formula & space group & system & method & harmonic wavenumber (64-site cell, one k-point) [cm-1] \\
\hline
diamond cubic Si & Fd$\bar{3}$m, #227 & C interstitial (C$_\text{i}$), charge 0, C2v symmetry, local vibrational mode: the 2nd highest of 2, mainly a stretch of Si-C & RPBE at r²SCAN's lattice & 903 \\